Q: What does HSE06 give for H interstitial in amorphous In-Ga-Zn-O (In:Ga:Zn = 5:1:3) (mean over 8 sites with 1 In + 1 Zn around the site, Fermi level at the conduction band minimum, against ½H2) (remark: a learned potential made the glass; not checked against measurements)?
A: The E_f (q = -1, hydride only at q = -1) is 1.34 eV.

Task: estimate the DD-PBE0 result for an interstitial O2 molecule in amorphous In-Ga-Zn oxide (In:Ga:Zn = 10:1:1) (mean over sites beside voids, Fermi level at the conduction band minimum, against O2 gas) (remark: a learned potential made the glass; not checked against measurements, and a related check on crystals missed; without dispersion).
Answer: formation energy in charge state 0 1.23 eV, formation energy in charge state -1 0.60 eV and formation energy in charge state -2 -0.09 eV

Q: What does HSE06 give for one N atom replacing one O atom in amorphous In-Zn oxide (In:Zn atomic ratio 1:5) (E_F = E_C, relative to ½N2 and ½O2, O site with Zn neighbors at 1.93, 1.99, 2.04 and 2.07 Å in the pristine host) (remark: a learned potential made the glass; not checked against measurements, and a related check on crystals missed; one site in one model)?
A: The formation energy in charge state +1 is 4.97 eV and the formation energy in charge state -1 is 4.46 eV.

Task: estimate the rev-vdW-DF2 result for the Al(N(CH3)2)Br fragment adsorbed on the aluminum-terminated (110) surface of Al3Ta (remark: this method missed its lab check).
Answer: E_form (ref. Al(s), HBr(g), CH4(g), NH3(g), H2(g)) -1.21 eV

Q: What does RPBE//rev-vdW-DF2 give for Mo(C2H5)Cl3 adsorbed on Mo(110) (remark: the same calculation in rev-vdW-DF2 missed its lab check; a bond is so stretched that an adsorbate may be little more than its pieces)?
A: The ΔE_form (ref. Mo(s), CH4(g), HCl(g), H2(g)) is -1.47 eV.

Q: What does HISS give for one added water molecule (whole or as two hydroxyls) in amorphous Ga-Zn oxide (Ga:Zn = 1:1) (at a site beside a void where it rests at charge 0 as two hydroxyls, with O bonded to Zn at 1.93 Å, Zn at 2.00 Å, Zn at 2.10 Å, and O bonded to Zn at 1.90 Å, Fermi level at the conduction band minimum, against water vapour) (remark: a learned potential made the glass; not checked against measurements, and a related check on crystals missed; without dispersion; one site in one model)?
A: The formation energy in charge state 0 is -0.65 eV.

Q: What does r2SCAN give for O interstitial in amorphous In-Ga-Zn-O (In:Ga:Zn = 4:1:1) (at a site where it rests at charge 0 as a peroxide ion, with O bonded to In at 2.12 Å, In at 2.29 Å, and O bonded to Ga at 2.07 Å, In at 2.17 Å, In at 2.49 Å, Fermi level at the conduction band minimum, against ½O2) (remark: a learned potential made the glass; not checked against measurements, and a related check on crystals missed; a single hole may be bound too weakly; one site in one model)?
A: The formation energy in charge state -1 is 0.06 eV.

Task: estimate the optB88-vdW//rev-vdW-DF2 result for BN adsorbed on Al/Sc-terminated Al3Sc(111) (remark: the same calculation in rev-vdW-DF2 missed its lab check).
Answer: E_form (ref. BH3(g), NH3(g), H2(g)) -1.25 eV

Q: What does r²SCAN+rVV10//rev-vdW-DF2 give for CHCHCHCHCH adsorbed on Cu(111) (remark: the same calculation in rev-vdW-DF2 missed its lab check)?
A: The formation energy ΔE_f with respect to gaseous CH4 and H2 is 6.88 eV.

Task: estimate the rev-vdW-DF2 result for atomic H adsorbate on the Si termination of IrSi(011) (b < a < c) (remark: this method missed its lab check).
Answer: formation energy with H2(g) as the reference state -0.36 eV

Q: What does optB88-vdW//rev-vdW-DF2 give for ring-C6 adsorbed on Ru(0001) (ring-C6: a ring of bare carbon atoms) (remark: the same calculation in rev-vdW-DF2 missed its lab check)?
A: The formation energy ΔE_f with respect to gaseous CH4 and H2 is 9.79 eV.

Q: What does HSE06 (relaxed in HSE06) give for self-trapped holes (a peroxide at charge +2) in amorphous In-Zn oxide (In:Zn = 1:3) (on atoms within a few Å of an O site at the top of the valence band, originally bonded to Zn at 1.91 Å, Zn at 2.06 Å, Zn at 2.08 Å, In at 2.15 Å, Fermi level at the conduction band minimum, against the perfect film) (remark: a learned potential made the glass; not checked against measurements, and a related check on crystals missed; one site in one model)?
A: The formation energy in charge state +2 is 2.90 eV.

Task: estimate the optB88-vdW//rev-vdW-DF2 result for Ta(CH3O)2(NH3) adsorbed on the N termination of epsilon-TaN(10-11) (remark: the same calculation in rev-vdW-DF2 missed its lab check).
Answer: E_form (ref. Ta(s), CH4(g), H2O(g), NH3(g), H2(g)) -2.53 eV

Task: estimate the HSE06 (relaxed in HSE06) result for F interstitial in amorphous In-Ga-Zn-O (In:Ga:Zn = 1:1:2) (at a site where it rests at charge -1 as a fluoride ion, with F bonded to In at 2.15 Å, In at 2.19 Å, Zn at 2.20 Å, In at 2.28 Å, Fermi level at the conduction band minimum, against ½F2) (remark: a learned potential made the glass; not checked against measurements; one site in one model).
Answer: formation energy in charge state -1 -2.59 eV

Q: What does r2SCAN give for neutral V_Ta in C1 Ta1 [#225] (Δμ_i ≤ 0 and vacancy E_f ≥ 0 as the only bounds on the rich limits, no limits from other compounds) (remark: not checked against measurements)?
A: The formation energy in the Ta-rich limit is 2.62 eV and the formation energy in the C-rich limit is 1.99 eV.

Q: What does r²SCAN+rVV10//rev-vdW-DF2 give for CH3C(C)NC(ads) on Ni(111) (remark: the same calculation in rev-vdW-DF2 missed its lab check)?
A: The E_form (ref. CH4(g), NH3(g), H2(g)) is 5.81 eV.